First-principles data

According to HSE06 ΔSCF on r2SCAN+rVV10 geometries, a surface N atom (bonded to 2 H and Si, and to Ru of the adsorbate; donating an H bond to N; 0.1 Å above the adsorbate-free surface's top heavy atom) beside the adsorbed product of the step Ru(chd)(CO)3 → Ru(chd)(CO)2* + CO (chd = 1,3-cyclohexadiene) on NH2/NH-terminated β-Si3N4(0001) with 6.0 NH2 nm⁻² and 6.0 NH nm⁻² (areal coverage of 0.67 per square nanometer) (remark: its lab check passed, but had no case like this; the product may have lower forms) has a binding energy Eb of the nitrogen 1s level with respect to the vacuum level of the surface without adsorbates (calibrated to one measured line) of 402.52 eV and a N 1s relative binding energy (substrate line set to zero) of 2.09 eV.
According to PBEsol ΔSCF on r2SCAN+rVV10 geometries, an N atom (in C6H16HfN2; bonded to 2 C and Hf; one of 2 alike) of the adsorbed product of the step O-Hf(NEtMe)3* + H → O-Hf(NEtMe)2* + HNEtMe (earlier: Hf(NEtMe)4 binds at O-H and loses NEtMe as HNEtMe) on low-cristobalite SiO2 (101) facet terminated by single silanols at 4.9/nm² (areal coverage of 0.61 per square nanometer) (remark: its lab check passed, but had no case like this; the product may have lower forms) has a binding energy Eb of the nitrogen 1s level with respect to the vacuum level of the surface without adsorbates (calibrated to one measured line) of 403.10 eV.